DFT results

formula; symmetry; functional; compression modulus [GPa]
monoclinic Ba6AsP2; C2/m; r2SCAN+rVV10; 14
monoclinic CaLa3Mg; C2/m; r²SCAN; 23
tetragonal MnIr5Ga4; P4/mmm; r²SCAN; 239
BaSr2Ag2; P4/mbm; r²SCAN; 23
tetragonal Sr2MgPt4Zn3; P-4m2; r²SCAN; 94
monoclinic Ca2CoSbO6; P21/m; r2SCAN+U; 163
orthorhombic ScGe; Cmcm; r²SCAN; 95
Ba3GaSb; C2/m; r2SCAN+rVV10; 22
tetragonal LiLaBi2; P4/nmm; r2SCAN+rVV10; 45
tetragonal CaIrAuGa2; P4/nmm; r²SCAN; 106
tetragonal Hf2Cu2In; P4/mbm; r²SCAN; 134
orthorhombic LaCo2B6; Immm; r²SCAN; 229
tetragonal Ca2IrInC; P4/mmm; r²SCAN; 82
monoclinic LiAlP2S6; C2/c; r2SCAN+rVV10; 26
monoclinic CsCu2ICl2; P21/m; r2SCAN+rVV10; 19
monoclinic CrTiO4; P21/c; r2SCAN+U; 242
orthorhombic KMoO2(PO4); Fddd; r²SCAN; 43
orthorhombic Ba4Mn3O10; Cmce; r2SCAN+U; 111
LaAuOTe; Cmme; r²SCAN; 71
rhombohedral MnCo4Ga3; R-3m; r²SCAN; 168
orthorhombic LaCoGe2; Cmcm; r²SCAN; 94
orthorhombic Ti4CuO2; Cmcm; r²SCAN; 193
monoclinic SiS2; P21/c; r2SCAN+rVV10; 19
cubic Ca4Sb6O19; I23; r²SCAN; 111
orthorhombic Sc3CAs; Cmcm; r²SCAN; 108
orthorhombic Sc2Sn5; Pmmn; r²SCAN; 67
orthorhombic Ca3Pd2Pt; Cmmm; r²SCAN; 67
rhombohedral Zr2V3Ir; R-3m; r²SCAN; 187
monoclinic KSn2Se4; Cm; r2SCAN+rVV10; 20
TaNbMo2; P4/mmm; r²SCAN; 235
orthorhombic CsNb4Br11; Pmma; r2SCAN+rVV10; 29
La2Ni4SbP3; P-4m2; r²SCAN; 130